DFT results

CuPt₅ (P4/mmm, No. 123), neutral C in an interstitial position, Pt-rich case, periodic cell with 24 atoms by vdW-DF2 (remark: doubtful: it includes the strain energy of another functional's geometry) => energy of formation 3.40 eV